Computed values

GLLB-SC predicts that AlB₂N₃ (#119) (-1% biaxial strain in the (100) plane) (remark: doubtful) has an electron band mass of 0.40 m0. LAK predicts that YScAlN₃ (#156) has an electron band mass of 0.34 m0. LDA predicts that ordered Ga₀.₇₅Al₀.₂₅P (#160) (on the lattice of Ga3AlAs4) has an electron band mass of 0.08 m0. PBE gives cubic boron nitride an electron band mass of 0.39 m0.